According to r²SCAN, In6HfSc5 (Immm, no. 71) has a volume of 22 Å³/atom.
According to r²SCAN, Ag3Y2SbSe6 (C2/m, no. 12) has a volume of 24 Å³/atom.